DFT results

r²SCAN ΔSCF on r²SCAN+rVV10 geometries predicts that a surface N atom (bonded to 2 Si, and to Hf of the adsorbate; 1.4 Å below the adsorbate-free surface's top heavy atom) beside the adsorbed product of the step N-HfCl3* + N2H4 → N-HfCl2(NHNH2)* + HCl (earlier: HfCl4 binds at N-H and loses Cl as HCl) on β-Si3N4(0001) with 6.0 NH2 and 6.0 NH per nm² (coverage 0.67 per nm²) (remark: its lab check passed, but had no case like this; the product may have lower forms) has a N 1s BE (vs. E$_{vac}$ of the adsorbate-free surface, one-point calibration to experiment) of 399.79 eV, a binding energy offset of the nitrogen 1s photoemission peak from the substrate's own peak of -0.63 eV, a N 1s core-level shift excluding final-state screening, relative to the same line of the substrate of -0.47 eV and a final-state contribution to the N 1s core-level shift relative to the substrate peak of -0.16 eV.
r²SCAN ΔSCF on r²SCAN+rVV10 geometries predicts that an N atom (in C5H15N2Si; bonded to 2 C and Si; accepting an H bond from O) of the adsorbed product of the step O-H* + SiMe2(NMe2)2 → O-SiMe(NMe2)2* + CH4 on amorphous SiO2 with 4.1 OH per nm² (coverage 0.69 per nm²) (remark: its lab check passed, but had no case like this; one small patch, and a learned potential made the glass; the surface is metastable, as it has a lower form; the product may have lower forms) has a N 1s BE (vs. E$_{vac}$ of the adsorbate-free surface, one-point calibration to experiment) of 404.41 eV.